Calculated properties

HSE06 gives MnTe5F (space group No. 2) a density of states within about 0.2 eV of the Fermi level of 0.229 states/eV per atom, a spin polarisation near the Fermi level of 35.12 % and a largest spin moment on one atom of 4.432 μB.
LDA gives Ta2GaC MAX phase a density of states within about 0.2 eV of the Fermi level of 0.393 states/eV per atom.